DFT results

Crystal & Space group & Method & E_form [eV per atom] \\
\hline
RuGdC & P-6m2, no. 187 & DFT (r2SCAN) & -0.07 \\